formula & symmetry & case & functional & volume [A^3/atom] \\
\hline
AlAs$_6$BGa$_4$ & P3m1, No. 156 & -2% biaxial strain in the (11-20) plane & vdW-DF2 & 23 \\
ErCoAlGa intermetallic & Cmc2$_1$, No. 36 & - & PET-OMat-S (machine-learned potential) & 17 \\